Q: What does DD-r2SCAN give for the S–Ta complex (S_{O}–Ta_{Hf}) in monoclinic hafnium oxide (in its lowest form at each charge) (remark: not checked against measurements)?
A: The lowest principal value of the elastic dipole (positive if it expands the crystal) (charge +1, Fermi level at the valence band top) is -7.3 eV, the middle principal value of the elastic dipole (positive if it expands the crystal) (charge +1, Fermi level at the valence band top) is 1.6 eV and the highest principal value of the elastic dipole (positive if it expands the crystal) (charge +1, Fermi level at the valence band top) is 18.2 eV.

Task: estimate the HSE06-D3(BJ)//r2SCAN+rVV10 result for the reaction O-As(OEt)2* + Sb(SiMe3)3 → O-As(OEt)(Sb(SiMe3)2)* + SiMe3(OEt) (ligand swap with a co-reactant; following O-H* + As(OEt)3 → O-As(OEt)2* + EtOH; the grafted As is bonded to one O of the surface) on hydroxylated (101) surface of α-cristobalite SiO2, 4.9 OH nm⁻², all single silanols (1.63 nm² cell) (remark: not checked against measurements).
Answer: adsorption energy before reaction (negative if bound) -1.08 eV, reaction energy (from the separated reactants to the separated products) -0.92 eV, reaction energy (from the separated reactants to the separated products, at the best site found) -1.00 eV, reaction energy (from the separated reactants to the adsorbed products, before desorption) -1.40 eV and desorption energy of the gaseous product 0.48 eV